Simulation summary

DFT (LDA) gives ordered PbS0.75Se0.25 (R-3m, #166) (at a pressure of 6 GPa) a calculated band-gap energy of 0.00 eV. SCAN gives scandium orthoaluminate (Cm, #8) a calculated band-gap energy of 4.58 eV. HSE06@PBE gives SnGeSi2O8 (Imm2, #44) a calculated band-gap energy of 4.47 eV. DFT (PBE) predicts that aluminium diboride (P6/mmm, #191) (+2.25% biaxial strain parallel to (10-10)) has a calculated band-gap energy of 0.00 eV.